Formula & Symmetry & System & Functional & Remark & Result \\
\hline
Ba4Cu3Mn2O4S4 & Ibam & (021) surface & r²SCAN & - & surface energy 0.68 J/m² \\
chalcopyrite MgP$_{2}$Si & - & - & r2SCANh & without LO-TO splitting & highest zone-center phonon 489 cm⁻¹ \\
monoclinic Bi$_{3}$SbSe$_{6}$ & P2$_{1}$/m & - & r2SCAN+rVV10 & - & volume 28.2 Å³ per atom \\
hexagonal MoNbTe$_{4}$ & P$\bar{6}$m2 & - & optB86b-vdW & - & formation energy -0.33 eV per atom \\
NaTaSiO5 & C2/c & - & r2SCAN+rVV10 & - & density 5.40 g/cm³; energy above competing phases -16 meV/atom; cohesive energy 6.54 eV/atom \\
Y3Si6N11 & P4bm & wavelength: 193, thickness: 2000, diameter: 50, bias: 3, gap: HSE06, bands: semilocal, electron mobility: 20 & a photodiode's simulation (drift-diffusion from r2SCAN and HSE06, with an input set by hand) & with an input set by hand & photodiode bandwidth 1.36 GHz; quantum efficiency at 193 nm 100 %; bandwidth-efficiency product 1.36 GHz; saturation current density 122.5 A/cm² \\
Ag2CdSnTe2Se2 & Fmm2 & - & HSE06 & - & calculated least direct gap 0.41 eV \\
Sc3BO6 & Cmc21 & - & Boltzmann equation in r2SCAN & - & share of the lattice thermal conductivity that is tunnelling between modes at 300 K by the Boltzmann equation in r2SCAN 10.65 %; mean width of the phonons, as a share of their frequency, in r2SCAN at 300 K 1.7 %; mean lattice thermal conductivity at 300 K by the Boltzmann equation in r2SCAN 5.92 W/(m K) \\